Simulation summary

Within r²SCAN, SnSiO₄ [Pmmm, No. 47] (P = 5 GPa) is found to have a largest Si–ligand distance in the first coordination shell of 1.977 Å and a relative volume variation of -1.949 %.
Within GGA-PBEsol, CoNiCu₂ [Pmm2, No. 25] ([001] axis strained uniaxially by +0.5%) is found to have a N(E) within ~0.2 eV of EF of 1.065 states/eV per atom, a mean magnitude of the group velocity on the Fermi surface of 2.457 10⁵ m/s, a spin polarization ratio near the Fermi energy of -62.97 % and a largest on-site spin moment of 1.661 Bohr magnetons.